First-principles data

compound  symmetry  method  formation energy [eV per atom]
C15 CaIr<sub>2</sub>  #227  r2SCAN+rVV10  -0.49
AgSb<sub>2</sub>Se<sub>3</sub>Cl  #11  r2SCAN+rVV10  -0.37
RbAg<sub>3</sub>Nb<sub>4</sub>O<sub>12</sub>  #6  r²SCAN  -2.22
NbOBr<sub>2</sub> (niobium oxide dibromide)  #2  rev-vdW-DF2  -1.64
AgIn<sub>3</sub>As<sub>2</sub>Se<sub>2</sub>  #115  r2SCAN+rVV10  -0.42
TaNbTe2I2  Cm  r2SCAN+rVV10  -0.54
LiCu<sub>2</sub>(BF<sub>4</sub>)F<sub>4</sub>  #14  r2SCAN+rVV10  -2.47
Rb<sub>5</sub>Ba<sub>2</sub>O  #119  r2SCAN+rVV10  -0.65